DFT results

We ran PBEsol on Si: the Si(001) surface with 1 Sb, 1 Si and 3 H added, structure ed775d and found that its ΔE vs. initial structure is -0.86 eV.